Calculated properties

Calculations on Fe5Ir4 in I4/mmm (+3.6% [110]/[001] shear strain) with HSE06 (remark: not the ground state) yield a net moment of 1.78 μB/atom.